Calculated properties

formula & symmetry & case & theory & partial atomic volume of a single added H atom [Å3] & net spin moment change of the simulation cell after inserting one hydrogen atom [μ_B] \\
\hline
RbFe$_2$P$_2$ & I4/mmm & point defect H$_{\mathrm{i}}$ & DFT-r2SCAN & -1.0 & 0.00 \\
ZnIn$_2$GeN$_4$ & I$\bar{4}$2m & point defect H$_{\mathrm{i}}$ & DFT-r2SCAN & 10.5 & 0.00 \\
La2Sc2O5 & Imma & interstitial H & DFT-r2SCAN & 1.0 & 0.00 \\
Zn$_2$Sn$_2$Sb$_3$P & C2 & point defect H$_{\mathrm{i}}$ & r²SCAN+rVV10 & 21.1 & 0.00 \\
Gd$_2$Si$_2$O$_7$ & P2$_1$/c & point defect H$_{\mathrm{i}}$ & DFT-r2SCAN & 5.3 & 0.11 \\
Y2Ir2Si & C2/c & interstitial H & DFT-r2SCAN & 3.7 & 0.00 \\
MgHg$_2$Cd$_2$Te$_5$ & I$\bar{4}$m2 & point defect H$_{\mathrm{i}}$ & r²SCAN+rVV10 & 12.8 & 0.00 \\
Zr$_3$SiO$_8$ & I$\bar{4}$2m & point defect H$_{\mathrm{i}}$ & DFT-r2SCAN & 8.0 & 0.99 \\
AgIn$_3$P$_2$Te$_2$ & P$\bar{4}$m2 & point defect H$_{\mathrm{i}}$ & r²SCAN+rVV10 & 5.9 & 0.00 \\
CaAl$_2$P$_2$ & P6$_3$/mmc & point defect H$_{\mathrm{i}}$ & DFT-r2SCAN & 6.1 & 0.00 \\